First-principles data

tetragonal TiWPt<sub>2</sub>Si<sub>4</sub> (P4/mmm) | PBEsol | electronic DOS in a window of about ±0.4 eV centered on the Fermi energy: 0.492 states/eV per atom
CuAuO2 (P63/mmc), N substituting for O, 1 in 16 | HSE06 | electronic DOS in a window of about ±0.4 eV centered on the Fermi energy: 0.161 states/eV per atom | spin polarization near the Fermi level: 1.84 % | net spin magnetization integrated over the cell: 13.44 μ_B | highest spin moment of any atom: 1.030 μ_B
HfNbNiSi2 (C2/m) | N12 (remark: doubtful: it includes the strain energy of another functional's geometry) | ΔH<sub>f</sub>: -1.0 eV per atom
tetragonal BaCrS<sub>2</sub> (P4/nmm), Al<sub>Cr</sub> center, 1/8 substitution | MACE-MPA-0 (machine-learned potential) | substitutional energy: -0.6 eV
C11b Cr<sub>2</sub>Al, W<sub>Cr</sub> center, 1/18 substitution | PET-OMat-S (machine-learned potential) | substitutional energy: 0.6 eV
cubic NaPbIrH<sub>6</sub> (F-43m), (110)-oriented surface, slab thickness = 5.2 Å | HISS | CBM depth below vacuum: 2.4 eV
KRbCdSiS4 (I222) | HSE06 | cell volume per atom: 26 Å3/atom
Ag₄Si₂SeSTe₄ (Cm, monoclinic) | mBEEF (remark: doubtful: it includes the strain energy of another functional's geometry) | ΔH<sub>f</sub>: -0.2 eV per atom
tetragonal ordered Rb<sub>0.8</sub>K<sub>0.2</sub>F (I4/m), (110)-oriented surface, slab thickness = 12.4 Å | r2SCAN | calculated min. direct gap: 5.456 eV
triclinic Ti<sub>2</sub>Sn<sub>3</sub>SSe<sub>9</sub> (P1) | N12 | electronic DOS in a window of about ±0.4 eV centered on the Fermi energy: 0.408 states/eV per atom
monoclinic Nb<sub>2</sub>MoWSe<sub>8</sub> (Pm) | r2SCAN+D3(BJ) | electronic DOS in a window of about ±0.4 eV centered on the Fermi energy: 0.394 states/eV per atom
tetragonal CoTi<sub>2</sub>Si<sub>2</sub> (P4/mbm), (100)-oriented surface, slab thickness = 8.8 Å | HSE06 | electronic DOS in a window of about ±0.2 eV centered on the Fermi energy: 0.375 states/eV per atom
Ta3Nb2TiC6 (P-1), neutral C vacancy (next to 2 Nb, 3 Ta and 1 Ti), 24-atom cell | LDA | electronic DOS in a window of about ±0.4 eV centered on the Fermi energy: 0.334 states/eV per atom
Sr2Cu (I4/mmm), (101) surface, 11.0 Å film | mBEEF | electronic DOS in a window of about ±0.2 eV centered on the Fermi energy: 0.827 states/eV per atom
cubic FrCrN<sub>2</sub> (Fd-3m), Mn<sub>Cr</sub> center, 1/8 substitution | r2SCAN | electronic DOS in a window of about ±0.4 eV centered on the Fermi energy: 0.397 states/eV per atom
tetragonal Na<sub>15</sub>PbLi<sub>16</sub>S<sub>16</sub> (I4mm) | LDA | highest spin moment of any atom: 0.166 μ_B
Mg8SiGe3 (Pm-3m), Bi substituting for Ge, 1 in 6 | HSE06 | substitutional energy: 0.6 eV
trigonal BaMnP<sub>2</sub>Se<sub>8</sub> (P-3), (11-20)-oriented surface, slab thickness = 9.1 Å | HSE06 (remark: doubtful) | CBM depth below vacuum: 5.4 eV
rhombohedral Ca<sub>2</sub>Ir<sub>3</sub>Si (R-3m), As<sub>Si</sub> center, 1/4 substitution | HSE06 | electronic DOS in a window of about ±0.4 eV centered on the Fermi energy: 0.393 states/eV per atom
trigonal CsMnInCl<sub>6</sub> (P312), (11-20)-oriented surface, slab thickness = 9.8 Å | HSE06 | highest spin moment of any atom: 4.620 μ_B
MnP-type PdSi (Pnma) | r2SCAN+rVV10+SOC | ΔH<sub>f</sub>: -0.5 eV per atom [measured: formation enthalpy = -57.7 kJ/mol (298 K)]
monoclinic CaAg<sub>3</sub>Ga<sub>3</sub> (P2<sub>1</sub>/m), (010)-oriented surface, slab thickness = 4.4 Å | HSE06 (remark: doubtful: it includes the strain energy of another functional's geometry) | surface formation energy: 0.8 J m⁻²
orthorhombic CuC<sub>2</sub>N<sub>3</sub> (Cmcm), Fe<sub>Cu</sub> center, 1/6 substitution | rev-vdW-DF2 (remark: doubtful) | net spin magnetization integrated over the cell: 2.999 μ_B | highest spin moment of any atom: 2.774 μ_B
orthorhombic TaRh<sub>2</sub> (Pnma), (001)-oriented surface, slab thickness = 8.2 Å | r2SCAN+SOC | calculated bandgap: 0.0 eV
tetragonal PtPd<sub>2</sub>Cu<sub>9</sub> (P4/mmm), V<sub>Pd</sub><sup>0</sup> center, 48-site supercell, all Δμ = 0 relative to the elemental phases | r2SCAN | formation energy: 1.9 eV
K2AuP (Cmcm), Hg substituting for Au, 1 in 8 | r2SCAN | lattice parameter a: 9.775 Å | lattice constant b: 7.507 Å | length of lattice vector c: 6.118 Å | average nearest-neighbor distance at the 2-coordinate dopant site: 2.452 Å | relative change in mean atomic volume: 0.035 %
tetragonal Ti<sub>2</sub>Ag<sub>3</sub> (P4/nmm), (110)-oriented surface, slab thickness = 4.7 Å | HSE06 | calculated bandgap: 0.0 eV
orthorhombic Sc<sub>2</sub>HfNiCu<sub>2</sub>Al<sub>3</sub> (Amm2) | r2SCAN+rVV10 | electronic DOS in a window of about ±0.2 eV centered on the Fermi energy: 0.442 states/eV per atom
cubic MoFe<sub>4</sub>Pt (F-43m), Mn<sub>Mo</sub> center, 1/4 substitution | r2SCAN+rVV10 (remark: doubtful) | electronic DOS in a window of about ±0.4 eV centered on the Fermi energy: 0.711 states/eV per atom | spin polarization near the Fermi level: -29.41 % | net spin magnetization integrated over the cell: 41.04 μ_B | highest spin moment of any atom: 3.990 μ_B
1T-NbS<sub>2</sub>, Cu<sub>Nb</sub> center, 1/9 substitution | r2SCAN+D3(BJ) | lattice parameter a: 3.424 Å | length of lattice vector c: 5.810 Å | average nearest-neighbor distance at the 6-coordinate dopant site: 2.516 Å | relative change in mean atomic volume: 1.524 %
orthorhombic MgV<sub>2</sub>O<sub>4</sub> (Imma), N<sub>O</sub> center (next to 2 Mg and 2 V), 1/16 substitution | HSE03 | electronic DOS in a window of about ±0.4 eV centered on the Fermi energy: 0.000 states/eV per atom | net spin magnetization integrated over the cell: 15 μ_B | highest spin moment of any atom: 1.692 μ_B
D0c Pt<sub>3</sub>Al, Mo<sub>Al</sub> center, 1/8 substitution | r2SCAN | lattice parameter a: 5.508 Å | length of lattice vector c: 7.811 Å | average nearest-neighbor distance at the 12-coordinate dopant site: 2.740 Å | relative change in mean atomic volume: 0.375 %